First-principles data

Formula & Case & Functional & Remark & Shortest Cl-La bond length between adsorbate and surface [Å] & Shortest Si-O bond length between adsorbate and surface [Å] & Length of the shortest O-H···Cl H-bond, measured from the surface H atom to the acceptor [Å] & Largest Si-Cl bond length change upon adsorption [Å] & Largest Si-H bond length change upon adsorption [Å] \\
\hline
SiH2Cl2 on hydroxylated hexagonal La2O3(0001) at 10.0 OH nm⁻² & associative (non-dissociative) adsorption at 0.83 nm⁻² & r2SCAN+rVV10 & partly dissociated, with a bond stretched by over 18%; one of several forms of this termination; the surface is metastable, as it has a lower form; at best metastable, as a reacted form is lower in r2SCAN+rVV10; a bond of the surface opens & 3.08 & 1.64 & 2.37 & 0.413 & -0.005 \\